{"compound": "Ca2 Se5 Si1", "space_group": "Cm, No. 8", "method": "DFT-PBEsol", "⟨dNN⟩ (Ca site, 10-fold coordination) [Å]": 3.213}